Simulation summary

When non-crystalline aluminum silicon oxynitride (Si/(Al+Si) = 0.49, N/(N+O) = 0.22) is calculated with r2SCAN+rVV10 (remark: a learned potential made the glass), the mass density (ρ) is 2.881 g/cm³, the Young's modulus (Y) is 136.322 GPa, the ⟨CN_cation⟩ is 4.171, the average bond length d_avg is 1.747 Å and the E_form is -2.599 eV atom⁻¹.
We ran r2SCAN+rVV10 on non-crystalline silicon aluminum hafnium oxynitride (Al/(Si+Al+Hf) = 0.31, Hf/(Si+Al+Hf) = 0.29, N/(N+O) = 0.13) (remark: a learned potential made the glass) and found that its mass density (ρ) is 4.83 g/cm³.
We ran r2SCAN+rVV10 on non-crystalline Te0.43As0.32Si0.25 (remark: a learned potential made the glass) and found that its mass density (ρ) is 4.544 g/cm³, its Young's modulus (Y) is 22.532 GPa, its mean coordination number ⟨r⟩ is 2.823, its average bond length d_avg is 2.518 Å and its E_form is 0.050 eV atom⁻¹.
When amorphous As38Ge31Se31 is calculated with r2SCAN+rVV10 (remark: a learned potential made the glass), the mass density (ρ) is 4.728 g/cm³, the Young's modulus (Y) is 31.792 GPa, the mean coordination number ⟨r⟩ is 3.007, the average bond length d_avg is 2.453 Å and the E_form is -0.027 eV atom⁻¹.
We ran r2SCAN+rVV10 on non-crystalline Zr0.61Sr0.39O1.61 (remark: a learned potential made the glass) and found that its mass density (ρ) is 4.96 g/cm³.
We ran a learned potential on amorphous Mg40Si36La24 oxynitride with 26% N and found that its mass density (ρ) is 3.999 g/cm³, its number density of atoms is 75.735 atoms/nm³ and its ⟨CN_cation⟩ is 5.018.
When non-crystalline Ga0.7Ge0.3O1.65 is calculated with r2SCAN+rVV10 (remark: a learned potential made the glass), the mass density (ρ) is 4.94 g/cm³.
We ran r2SCAN+rVV10 on non-crystalline silicon lanthanum oxynitride (La/(Si+La) = 0.27, N/(N+O) = 0.73) (remark: a learned potential made the glass) and found that its mass density (ρ) is 4.234 g/cm³, its Young's modulus (Y) is 152.214 GPa, its ⟨CN_cation⟩ is 4.774, its average bond length d_avg is 2.065 Å and its E_form is -1.818 eV atom⁻¹.
When non-crystalline Se0.87In0.13 is calculated with r2SCAN+rVV10 (remark: a learned potential made the glass), the mass density (ρ) is 4.67 g/cm³.
We ran r2SCAN+rVV10 on non-crystalline zirconium hafnium lanthanum oxynitride (Hf/(Zr+Hf+La) = 0.33, La/(Zr+Hf+La) = 0.26, N/(N+O) = 0.14) (remark: a learned potential made the glass) and found that its mass density (ρ) is 7.085 g/cm³, its Young's modulus (Y) is 131.430 GPa, its ⟨CN_cation⟩ is 6.442, its average bond length d_avg is 2.241 Å and its E_form is -3.421 eV atom⁻¹.
We ran r2SCAN+rVV10 on non-crystalline Se0.62As0.17Ge0.11Si0.1 (remark: a learned potential made the glass) and found that its mass density (ρ) is 3.92 g/cm³.
We ran DFT-r2SCAN on a-Fe0.62P0.25Ta0.13 (remark: a learned potential made the glass) and found that its mass density (ρ) is 8.721 g/cm³, its mean coordination number ⟨r⟩ is 11.94, its average bond length d_avg is 2.610 Å and its E_form is -0.197 eV atom⁻¹.
When non-crystalline silicon strontium titanium oxynitride (Sr/(Si+Sr+Ti) = 0.44, Ti/(Si+Sr+Ti) = 0.07, N/(N+O) = 0.14) is calculated with a learned potential, the mass density (ρ) is 3.558 g/cm³, the number density of atoms is 67.019 atoms/nm³ and the ⟨CN_cation⟩ is 5.334.
When an amorphous solid of 55.0% SiO2, 25.0% Na2O, 11.0% CaO, 8.0% MgO, 1.0% Al2O3 by moles is calculated with r2SCAN+rVV10 (remark: a learned potential made the glass; the cells have voids), the mass density (ρ) is 2.54 g/cm³.
We ran r2SCAN+rVV10 on non-crystalline hafnium barium oxynitride (Ba/(Hf+Ba) = 0.27, N/(N+O) = 0.49) (remark: a learned potential made the glass) and found that its mass density (ρ) is 8.20 g/cm³.
When non-crystalline Hf0.62Al0.27La0.11O1.81 is calculated with r2SCAN+rVV10 (remark: a learned potential made the glass), the mass density (ρ) is 7.69 g/cm³.